Calculated properties

With r²SCAN, we obtain for MgCu2-type cerium dialuminide an on-site magnetic moment m_Ce of 0.95 μB. Measurements on it find an ordered moment of 0.89 μB (for Ce, maximum value in modulated-moment structure).
Calculations on BaMnF6 (R-3) with r²SCAN+U yield an on-site magnetic moment m_Mn of 2.49 μB.